Calculated properties

Within HSE06 hybrid DFT, monoclinic Hf2V2O12S (space group Cc) is found to have a computed min. direct gap of 4.67 eV, a computed band gap with SOC of 4.59 eV and a computed direct band gap with SOC of 4.67 eV.
Within HSE06 hybrid DFT, monoclinic Nb3SbP6O24 (space group Pc) is found to have a computed min. direct gap of 2.96 eV, a computed band gap with SOC of 2.89 eV and a computed direct band gap with SOC of 2.95 eV.